{"compound": "TiMnRuSi (titanium manganese ruthenium silicide)", "space_group": "#216", "method": "GGA-PBEsol", "N(E) within ~0.4 eV of EF [states/eV per atom]": 0.838, "spin polarization near the Fermi level [%]": -51.05, "largest local magnetic moment (spin contribution) [Bohr magnetons]": 0.843}
{"compound": "Sr3NbFe2O9 (strontium niobium iron oxide)", "space_group": "#164", "system": "neutral O interstitial, 45-atom host supercell", "method": "GGA-PBEsol", "N(E) within ~0.4 eV of EF [states/eV per atom]": 0.242, "spin polarization near the Fermi level [%]": -39.99, "M_tot per cell [Bohr magnetons]": 20.14, "largest local magnetic moment (spin contribution) [Bohr magnetons]": 2.816}